| Compound | Symmetry | System | Theory | Result |
|---|---|---|---|---|
| tetragonal NaRb2SbI6 | P4/mmm | - | MACE-MPA-0 (machine-learned potential) | volume 47 Å³/atom |
| orthorhombic ZrHfGe2O8 | Amm2 | with the lattice vectors of HfZrTi2O8 | PBE | electron effective mass 0.23 m_e |